Computed values

formula & space group & system & method & remark & result \\
\hline
CoZnTe2 & P-4m2 & under +3% of biaxial strain in the (001) plane & PBEsol & - & calculated energy gap between occupied and unoccupied states 0.029 eV \\
WMoS$_{2}$Te$_{2}$ & No. 156 & point defect Mo$_{W}^{×}$, 24-atom host supercell & optB88-vdW & - & calculated energy gap between occupied and unoccupied states 0.116 eV \\
ordered InP$_{0.8}$Sb$_{0.2}$ & No. 8 & point defect V$_{P}^{×}$ (site 1 of 4), 30-atom host supercell & PBE & - & calculated energy gap between occupied and unoccupied states 0.000 eV; calculated largest energy gap near the Fermi level 0.222 eV \\
ordered W$_{0.75}$Mo$_{0.25}$S$_{2}$ & No. 187 & point defect S$_{W}^{×}$ (site 2 of 2), 48-atom host supercell & HSE06@PBE & - & calculated energy gap between occupied and unoccupied states 0.502 eV \\
ZnAlInSe4 & I-4 & N substituting for Se, 1 in 20 & B3LYP & - & calculated energy gap between occupied and unoccupied states 1.581 eV; total magnetic moment per cell 1 Bohr magnetons; highest spin magnetic moment among all atomic sites 0.552 Bohr magnetons \\
ordered W$_{0.5}$Mo$_{0.5}$Se$_{2}$ & No. 187 & point defect N$_{Se}$ (next to 3 Mo), substituted fraction x = 1/16 & rVV10 & doubtful: the moment doesn't fit the electron count, so bands are partly filled on this k-mesh & calculated energy gap between occupied and unoccupied states 0.000 eV \\
ordered Ge$_{0.1}$Si$_{0.9}$ & No. 44 & point defect V$_{Si}^{×}$ (site 5 of 5), 30-atom host supercell & PBEsol & - & calculated energy gap between occupied and unoccupied states 0.000 eV \\
ZnCr$_{2}$O$_{4}$ & No. 141 & point defect V$_{Cr}^{×}$, 28-atom host supercell & HSE06 & - & calculated energy gap between occupied and unoccupied states 1.597 eV; total magnetic moment per cell 2 Bohr magnetons; highest spin magnetic moment among all atomic sites 2.895 Bohr magnetons \\
ordered Si$_{0.5}$Sn$_{0.5}$ & No. 44 & point defect V$_{Sn}^{×}$ (site 1 of 3), 30-atom host supercell & r²SCAN+rVV10 & - & calculated energy gap between occupied and unoccupied states 0.000 eV \\
In$_{4}$PAs$_{2}$Sb & No. 156 & point defect Sn$_{P}$, substituted fraction x = 1/4 & PBE & - & calculated energy gap between occupied and unoccupied states 0.000 eV \\
Cl4 Pt1 Rb2 & P4/mmm, tetragonal & point defect Au$_{\mathrm{Pt}}$, on 1 of 4 sublattice sites & HSEsol & - & calculated energy gap between occupied and unoccupied states 1.641 eV; total magnetic moment per cell 1 Bohr magnetons; highest spin magnetic moment among all atomic sites 0.432 Bohr magnetons \\
MoSTe & No. 186 & point defect N$_{S}$, 12.5% N doping & LDA & - & calculated energy gap between occupied and unoccupied states 0.000 eV \\
Zr$_{3}$Si$_{3}$N$_{8}$ & No. 146 & point defect C$_{N}$ (next to 3 Si), substituted fraction x = 1/16 & PBE0@PBE & - & calculated energy gap between occupied and unoccupied states 2.709 eV; total magnetic moment per cell 1 Bohr magnetons; highest spin magnetic moment among all atomic sites 0.221 Bohr magnetons \\
C & No. 12 & - & r²SCAN+rVV10 & - & calculated energy gap between occupied and unoccupied states 0.000 eV \\
W$_{2}$Mo$_{2}$S$_{3}$Se$_{5}$ & No. 156 & point defect Fe$_{Mo}$ (site 1 of 2), substituted fraction x = 1/6 & PBE+D3(BJ) & - & calculated energy gap between occupied and unoccupied states 0.000 eV \\
In2GaAs3 & I-4m2 & neutral Ga vacancy, 30-atom cell & PBEsol & - & calculated energy gap between occupied and unoccupied states 0.000 eV \\
ordered Sn$_{0.0625}$Ge$_{0.1875}$Si$_{0.75}$ & No. 8 & point defect P$_{Si}$ (site 1 of 12), substituted fraction x = 1/36 & PBEsol & - & calculated energy gap between occupied and unoccupied states 0.000 eV \\
NaPSe$_{2}$ & No. 12 & point defect V$_{Se}^{×}$ (5-fold site), 32-atom host supercell & HSE06@PBE & - & calculated energy gap between occupied and unoccupied states 0.646 eV \\
Ga$_{4}$Al$_{3}$Sb$_{7}$ & No. 8 & point defect V$_{Sb}^{×}$ (site 4 of 7), 42-atom host supercell & LDA & - & calculated energy gap between occupied and unoccupied states 0.000 eV \\
ε-InSe & P-6m2 & - & LDA & - & calculated energy gap between occupied and unoccupied states 0.119 eV \\
RuGe & No. 221 & - & HSE06 & - & calculated energy gap between occupied and unoccupied states 0.000 eV \\
InGaAlSb$_{3}$ & No. 156 & point defect V$_{Sb}^{×}$ (next to 3 Ga and 1 In), 24-atom host supercell & PBE+D4 & doubtful: the cell isn't fully relaxed & calculated energy gap between occupied and unoccupied states 0.000 eV \\
Ge$_{7}$Si$_{5}$ & No. 5 & point defect Ga$_{Si}$ (next to 2 Ge and 2 Si), 6.67% Ga doping & r²SCAN+rVV10 & - & calculated energy gap between occupied and unoccupied states 0.000 eV \\
SnGeS$_{3}$Se & No. 12 & point defect Cl$_{S}$ (next to 1 Ge and 2 Sn), substituted fraction x = 1/12 & LDA & - & calculated energy gap between occupied and unoccupied states 0.000 eV \\